Calculated properties

Crystal	Space group	System	experiment	Functional	Result
cubic manganese zinc telluride (Mn₃ZnTe₄)	P4̄3m	on the lattice of ZnCd3Te4	-	PBEsol	near-Fermi-level density of states (DOS, window half-width ≈ 0.2 eV) 0.092 states/eV per atom; electron spin polarization in an energy window around E_F 7.85 %; highest spin moment of any atom 4.222 Bohr magnetons
B2 ZrRu	Pm-3m	-2.4% biaxial strain in the (001) plane	-	PBE	near-Fermi-level density of states (DOS, window half-width ≈ 0.2 eV) 0.365 states/eV per atom; avg. Fermi velocity v_F 6.329 10⁵ m/s; strain energy per atom 23.75 meV atom⁻¹; average in-plane stress (σ_xx + σ_yy)/2 (tensile > 0) -9.359 GPa
tetragonal hafnium tungsten vanadium nitride (HfW₂VN₂)	P4mm	at 2 GPa	-	LDA	near-Fermi-level density of states (DOS, window half-width ≈ 0.2 eV) 0.424 states/eV per atom
cubic Nb-Zn compound NbZn₃	Pm3̄m	on the lattice of MnZn3	-	PBEsol	near-Fermi-level density of states (DOS, window half-width ≈ 0.2 eV) 0.297 states/eV per atom; avg. Fermi velocity v_F 6.108 10⁵ m/s; G_H 114.8 GPa; isotropic Young's modulus in the Voigt–Reuss–Hill (VRH) scheme 295.5 GPa; C11 338.2 GPa; C12 178.8 GPa
trigonal Ti₂NbCAs₂	P3m1	-	-	PBE	near-Fermi-level density of states (DOS, window half-width ≈ 0.2 eV) 0.652 states/eV per atom
Hf2N	P42/mnm	+1% biaxial strain in the (001) plane	-	PBEsol	near-Fermi-level density of states (DOS, window half-width ≈ 0.2 eV) 0.414 states/eV per atom; strain energy per atom 4.017 meV atom⁻¹; average in-plane stress (σ_xx + σ_yy)/2 (tensile > 0) 4.253 GPa
orthorhombic tantalum manganese antimonide (Ta₃Mn₃Sb₂)	Pmm2	+2.4% biaxial strain in the (010) plane, other dimensions held	-	PBE	near-Fermi-level density of states (DOS, window half-width ≈ 0.2 eV) 0.705 states/eV per atom; electron spin polarization in an energy window around E_F 28.72 %; highest spin moment of any atom 2.544 Bohr magnetons; strain energy per atom 20.24 meV atom⁻¹; average in-plane stress (σ_xx + σ_yy)/2 (tensile > 0) 7.580 GPa
monoclinic Pt₃NiGe₂Si₂	Pm	-4.5% biaxial strain in the (001) plane	-	PBE	near-Fermi-level density of states (DOS, window half-width ≈ 0.2 eV) 0.346 states/eV per atom; strain energy per atom 50.33 meV atom⁻¹; average in-plane stress (σ_xx + σ_yy)/2 (tensile > 0) -11.47 GPa
B2 CoAl	-	-	Young's modulus = 300 GPa (B2, 250 K)	PBE	near-Fermi-level density of states (DOS, window half-width ≈ 0.2 eV) 0.443 states/eV per atom; avg. Fermi velocity v_F 3.066 10⁵ m/s; G_H 109.7 GPa; isotropic Young's modulus in the Voigt–Reuss–Hill (VRH) scheme 273.4 GPa; C11 280.0 GPa; C12 129.6 GPa
titanium vanadium sulfide (TiVS₄)	-	2D form, on the lattice of HfVS4	-	PBEsol	near-Fermi-level density of states (DOS, window half-width ≈ 0.2 eV) 0.520 states/eV per atom; electron spin polarization in an energy window around E_F 82.96 %; highest spin moment of any atom 0.935 Bohr magnetons
rhombohedral W-Nb compound WNb₃	R3̄m	on the lattice of WMo3	-	PBEsol	near-Fermi-level density of states (DOS, window half-width ≈ 0.2 eV) 0.932 states/eV per atom; avg. Fermi velocity v_F 6.465 10⁵ m/s
trigonal HfZrSe₃Te	P3m1	-	-	LDA	near-Fermi-level density of states (DOS, window half-width ≈ 0.2 eV) 0.198 states/eV per atom
BaMnGe2	I4/mmm	-	-	PBEsol	near-Fermi-level density of states (DOS, window half-width ≈ 0.2 eV) 0.722 states/eV per atom; highest spin moment of any atom 2.534 Bohr magnetons
hexagonal Cr₄ZnSiC₂	P6̄m2	-	-	PBEsol	near-Fermi-level density of states (DOS, window half-width ≈ 0.2 eV) 0.701 states/eV per atom
hexagonal TaMoSe₂Te₂	P6̄m2	-2.4% uniaxial strain along [1-100]	-	rev-vdW-DF2	near-Fermi-level density of states (DOS, window half-width ≈ 0.2 eV) 0.558 states/eV per atom; strain energy per atom 4.902 meV atom⁻¹; uniaxial normal stress (compression negative) -2.788 GPa
tetragonal lanthanum nickel phosphide (LaNi₂P₂)	I4/mmm	-	-	LDA	near-Fermi-level density of states (DOS, window half-width ≈ 0.2 eV) 0.385 states/eV per atom
orthorhombic tin silicide (Sn₂Si₃)	Imm2	-	-	PBE+D3(BJ)	near-Fermi-level density of states (DOS, window half-width ≈ 0.2 eV) 0.063 states/eV per atom
WReSe4	-	sheet, +2.4% biaxial strain in its plane	-	PBEsol	near-Fermi-level density of states (DOS, window half-width ≈ 0.2 eV) 0.305 states/eV per atom; strain energy per atom 16.54 meV atom⁻¹; mean in-plane stress (σ_xx + σ_yy)/2 (negative in compression) 3.326 N/m
trigonal niobium molybdenum nitride (NbMoN₂)	P3̄m1	+1% biaxial strain in the (11-20) plane	-	LDA	near-Fermi-level density of states (DOS, window half-width ≈ 0.2 eV) 0.406 states/eV per atom
monoclinic copper iron iodide (CuFeI₄)	Cm	-	-	rev-vdW-DF2	near-Fermi-level density of states (DOS, window half-width ≈ 0.2 eV) 1.083 states/eV per atom; electron spin polarization in an energy window around E_F -38.49 %; highest spin moment of any atom 3.353 Bohr magnetons
monoclinic Ag-In compound AgIn	C2/m	-2.4% biaxial strain in the (001) plane	-	SCAN	near-Fermi-level density of states (DOS, window half-width ≈ 0.2 eV) 0.286 states/eV per atom; avg. Fermi velocity v_F 12.72 10⁵ m/s
Cu4PdNiSn2	Pmm2	-	-	PBEsol	near-Fermi-level density of states (DOS, window half-width ≈ 0.2 eV) 0.393 states/eV per atom
Zr4WC5	R-3m	+2% biaxial strain in the (0001) plane	-	r2SCAN	near-Fermi-level density of states (DOS, window half-width ≈ 0.2 eV) 0.218 states/eV per atom; strain energy per atom 15.58 meV atom⁻¹; average in-plane stress (σ_xx + σ_yy)/2 (tensile > 0) 9.915 GPa
rhombohedral nickel antimonide (Ni₃Sb)	R3̄m	-	-	PBE	near-Fermi-level density of states (DOS, window half-width ≈ 0.2 eV) 1.440 states/eV per atom; avg. Fermi velocity v_F 1.872 10⁵ m/s; electron spin polarization in an energy window around E_F -56.61 %; highest spin moment of any atom 0.570 Bohr magnetons